transition-state theory on r²SCAN+rVV10 run on methyl-terminated amorphous SiO₂ with residual OH (2.8 Si-CH₃ and 1.4 OH per nm²), a model of SiOCH, reaction WF6 → WF5* + F* (opening one of the surface's Si-O bonds), surface cell area 1.45 nm², p = 10 Pa (remark: this method missed its lab check on sticking probabilities; one patch of a glass that a learned potential made; the product can fall back, so it assumes a further step that takes 1 s; the slab may have a lower form; with estimated vibrations) finished: log10 of the net rate per site in s⁻¹ at 150 °C, ignoring competing reactions = -15.2, log10 of the net rate per site in s⁻¹ at 250 °C, ignoring competing reactions = -14.9, log10 of the net rate per site in s⁻¹ at 350 °C, ignoring competing reactions = -14.7, log10 of the net rate per site in s⁻¹ at 450 °C, ignoring competing reactions = -14.5
transition-state theory on r²SCAN+rVV10 run on β-Si₃N₄(0001) surface terminated with 6.0 OH nm⁻² and 6.0 NH nm⁻², reaction OH* + Hacac → acac* + H2O (Hacac = acetylacetone (enol)), surface cell area 1.50 nm², p = 10 Pa (remark: this method missed its lab check on sticking probabilities; the slab has a lower form) finished: log10 of the net rate per site in s⁻¹ at 150 °C, ignoring competing reactions = -17.5, log10 of the net rate per site in s⁻¹ at 250 °C, ignoring competing reactions = -14.5, log10 of the net rate per site in s⁻¹ at 350 °C, ignoring competing reactions = -12.4, log10 of the net rate per site in s⁻¹ at 450 °C, ignoring competing reactions = -10.8
transition-state theory on rev-vdW-DF2//r²SCAN+rVV10 run on Cu₂O(100) surface bearing 5.6 bridging OH groups per nm², representing the native oxide of copper, reaction O-H* + MoCl5 → O-MoCl4* + HCl, surface cell area 1.43 nm², p = 10 Pa (remark: this method missed its lab check on sticking probabilities; a lower path may exist; an electron probably moves on adsorption; includes a rearrangement of the surface) finished: log10 of the net rate per site in s⁻¹ at 150 °C, ignoring competing reactions = 4.2, log10 of the net rate per site in s⁻¹ at 250 °C, ignoring competing reactions = 4.1, log10 of the net rate per site in s⁻¹ at 350 °C, ignoring competing reactions = 4.1, log10 of the net rate per site in s⁻¹ at 450 °C, ignoring competing reactions = 4.1
transition-state theory on rev-vdW-DF2//r²SCAN+rVV10 run on amorphous Al2O3 with 7.2 OH per nm², reaction Mo(NMe2)4 → Mo(NMe2)3* + NMe2* (with one of the surface's OH pulled off it and onto the Mo in the product's settled form, so that the unit has no bond to the surface; Mo(NMe2)4 = tetrakis(dimethylamido)molybdenum), 1.11 nm² cell, gas at 10 Pa (remark: this method missed its lab check on sticking probabilities; a higher saddle may lie on the way; a lower, reacted state exists; a product has no bond to the surface, and might desorb; a structure isn't fully relaxed; crowded by its periodic images; one patch of a glass that a learned potential made; other bonds change too; the product can fall back, so it assumes a further step that takes 1 s; the slab has a lower form; with estimated vibrations) finished: log10 of the net rate per site in s⁻¹ at 150 °C, ignoring competing reactions = -13.4, log10 of the net rate per site in s⁻¹ at 250 °C, ignoring competing reactions = -14.4, log10 of the net rate per site in s⁻¹ at 350 °C, ignoring competing reactions = -15.0, log10 of the net rate per site in s⁻¹ at 450 °C, ignoring competing reactions = -15.5